DFT results

Q: What does SevenNet-l3i5 (machine-learned potential) give for the neutral La_In defect in La2InSi2 (#127) (30 atoms per supercell, pure elements as reference) (remark: doubtful)?
A: The formation energy is 0.47 eV.

Task: estimate the LDA result for the ScAgAs2(100) surface (#129) (9.6 Å thick layer).
Answer: work function 4.79 eV